Simulation summary

According to DFT-r2SCAN, BaPtAg$_{2}$In$_{4}$ [R$\bar{3}$m] has a ρλ along the worst axis of 66.7 ×10⁻¹⁶ Ω m².

At the DFT-HSE06 level, Sc$_{3}$O$_{4}$I [Cmcm] shows a calculated VBM–CBM gap of 4.74 eV.

At the r2SCAN+rVV10 level, Ba$_{6}$IrPd [C2/m] (remark: metallic, and in good metals electrons carry most of the heat) shows a bulk modulus divided by modulus of rigidity of 1.58, a longitudinal elastic wave velocity (v$_{l}$) of 2.24 km s⁻¹, a transverse speed of sound of 1.31 km s⁻¹, an average sound velocity of 1.45 km s⁻¹, a characteristic Debye temperature Θ of 119 K and a glass limit of κ$_{lat}$ of 0.20 W m⁻¹ K⁻¹.

At the DFT-r2SCAN level, V$_{3}$B$_{2}$ [P4/mbm] shows an interband ε$_{2}$ averaged over 800–2500 nm of 40.